Simulation summary

crystal & symmetry & theory & avg. Im ε$_{inter}$ for λ from 800 to 2500 nm \\
\hline
CaScBi & I4/mmm & r2SCAN+rVV10 & 7.9 \\
hexagonal Ca$_3$Ga$_2$Al$_3$ & P6$_3$/mmc, hexagonal & r2SCAN meta-GGA & 33 \\
tetragonal PdCu$_3$ & I4/mmm, tetragonal & r2SCAN meta-GGA & 14 \\
tetragonal ScTi$_3$Ir$_4$ & P4/mmm, tetragonal & r2SCAN meta-GGA & 20 \\